## fluorinated ($\bar{1}$11) facet of m-HfO$_{2}$ carrying 18.3 F per square nanometre, reaction Hf(NH3)* + 4 F* → Hf vacancy + HfF4(NH3)(g) at a top Hf atom (originally bonded to 6 F; already out on the surface, 6.3 Å from its lattice site), in a rebuilt form of the surface, 1.31 nm² cell
ωB97M-V//r2SCAN+rVV10 results
remark: not checked against measurements; the surface has many rebuilt forms, and lower ones may exist; the surface is metastable, as it has a lower form
desorption energy (E$_{des}$) of the etch product: 3.07 eV

## (10$\bar{1}$4) MnCl$_{2}$, reaction Mn(N2H4)2* + 2 Cl* → Mn vacancy + MnCl2(N2H4)2(g) at a top Mn atom (originally bonded to 5 Cl), 1.58 nm² cell
ωB97M-V//r2SCAN+rVV10 results
remark: not checked against measurements
desorption energy (E$_{des}$) of the etch product: 3.35 eV

## β-ZrF$_{4}$(100) with one ZrF$_{4}$ adunit, reaction ZrBr* + 3 F* → ZrF3Br(g) at the added Zr atom (originally bonded to 6 F), 1.54 nm² cell
RPBE//r2SCAN+rVV10 results
remark: not checked against measurements
desorption energy (E$_{des}$) of the etch product: -0.37 eV

## α-AlF$_{3}$(01$\bar{1}$2) with a single AlF$_{3}$ ad-unit, reaction Al(OiPr)2* + F* → AlF(OiPr)2(g) at the added Al atom (originally bonded to 5 F), 1.92 nm² cell
RPBE//r2SCAN+rVV10 results
remark: not checked against measurements
desorption energy (E$_{des}$) of the etch product: 1.80 eV